In₂SeTe, neutral Te_Se defect in a sheet, 36-atom supercell, elemental reference states by PET-MAD-S 1.6 (machine-learned potential) -> E_form 0.29 eV
ZrRu3C (space group Pm-3m), Ti substituting for Zr, 1 in 8 by HSE12s -> electronic density of states near the Fermi level (within about 0.4 eV) 0.207 states/eV per atom
elpasolite CrF₆K₂Na by r2SCAN meta-GGA -> magnetic moment per atom 0.30 μB per atom
Ba2CaNbO6 (space group C2/m), (010) surface, 5.9 Å film by r2SCAN meta-GGA -> surface energy σ 1.02 J/m^2
strontium tantalum titanium oxide (Sr₃Ta₂TiO₉) (space group P-3m1) by HSE06 hybrid DFT -> electronic density of states near the Fermi level (within about 0.4 eV) 0.198 states/eV per atom
ClNTh (space group P4/nmm), Se_Cl defect, 1 out of 16 by r2SCAN meta-GGA -> lattice parameter along the a axis 4.083 angstrom, lattice parameter c 7.034 angstrom, average distance from the dopant site to its 13 nearest neighbors 3.329 angstrom, relative change in mean atomic volume 0.093 %
LaYAl₂ intermetallic (space group P4/mmm), (110) surface plane, t_film = 15.5 Å by r2SCAN meta-GGA -> average nearest-neighbor distance 3.142 angstrom, slab thickness between the outermost nuclei 13.85 angstrom, smallest interatomic separation 3.078 angstrom
Zr₄PdAu intermetallic (space group P4/mmm) by PBEsol+DMFT -> largest persistent d-electron local moment in the paramagnet 0.016 Bohr magnetons, largest instantaneous d-shell magnetic moment 0.784 Bohr magnetons
niobium molybdenum selenide (NbMoSe₄) (space group R3m), neutral Nb_Mo defect, 24-atom supercell, elemental reference states by rVV10 -> E_form -0.65 eV
TaNb₂W₂Mo intermetallic (space group Amm2) by DFT (PBEsol) -> Debye temperature (elastic) 328.3 K
strontium magnesium oxide (SrMgO₂) (space group P3₁21) by SevenNet-0 (machine-learned potential) -> ΔHf -2.64 eV per atom
calcium rhodium gallium silicide (CaRh₂GaSi) (space group P4/nmm), (100) surface plane, t_film = 8.2 Å by DFT (PBEsol) -> WF 4.01 eV